With RPBE, we obtain for Nb solute atom at the [001] symmetric tilt Σ5 (310) grain boundary in face-centred cubic Ir (area per solute atom of 0.94 nm²) (remark: the same calculation in r2SCAN missed its lab check) a ΔE_seg for the most stable segregation site, bulk Ir substitutional reference (negative = attractive) of -0.30 eV.